DFT results

At the optB88-vdW level, MgCd6S3Te4 (R3m) shows a computed highest occupied to lowest unoccupied eigenvalue gap of 0.071 eV. According to HSE06 hybrid DFT, Ge substituting for Ga (next to 3 N) in Ga3Al3N2P4 (Pm) (1 in 6) has a computed highest occupied to lowest unoccupied eigenvalue gap of 0.000 eV. At the r2SCAN meta-GGA level, an Au-on-Pd substitution in Sr2Pd (#139) (1 of 9 replaced) shows a lattice parameter along the a axis of 3.800 Å, a unit cell dimension c of 14.46 Å, an avg. dopant–NN distance (8 neighbors) of 3.262 Å and a lattice volume change on a per-atom basis of 0.408 %. At the rVV10+U level, a Cu-on-Zn substitution in LiNbO3-type ZnGeO3 (1 of 8 replaced) shows a total spin moment ms of the cell of 0.998 Bohr magnetons and a maximum local spin moment of 0.592 Bohr magnetons. At the HSE06 hybrid DFT level, ordered Mg0.25Zn0.75S0.25Se0.75 (#8) shows a computed E_gap of 2.74 eV. At the PBEsol+SOC level, Ce2Ni2Sn (#71) shows an average DOS within approximately ±0.2 eV of the Fermi level of 2.304 states/eV per atom, a maximum local spin moment of 0.281 Bohr magnetons and a maximum absolute m_orb over all atomic sites of 0.185 Bohr magnetons. At the r2SCAN+D3(BJ) level, a Bi-on-As substitution (3-fold site) in As2Te3 (#2) (1 of 20 replaced) shows a substitution energy of -0.53 eV. At the DFT-LDA level, Mg4PdPtH8 (#65) (remark: doubtful: it includes the strain energy of another functional's geometry) shows an excess enthalpy over a mechanical mixture of I4/mmm Mg2PdH4 and I4/mmm Mg2PtH4 of -0.608 meV atom⁻¹.